Calculated properties

the Ti2Pt (100) surface [I4/mmm, No. 139] (9.4 Å film) was studied in DFT (PBEsol), where its surface energy per unit area equals 2.46 J m-2.